Calculated properties

gallium mononitride, Mn_Ga–Be_i center, charge +2, spin 2, about Cs symmetry, nucleus: Be with 3 N at 1.64 to 1.68 Å and 6 Ga at 2.24 to 2.61 Å, part of the defect, 3.84 Å from the atom with the most spin by r2SCAN on HSE06 geometries → isotropic ⁹Be hyperfine coupling a -1.35 MHz, axial ⁹Be hyperfine coupling b (A∥ = a + 2b) -0.26 MHz, quadrupole coupling eQVzz/h of ⁹Be 1.78 MHz, net spin on the atom (in its Voronoi cell) 0.014 electrons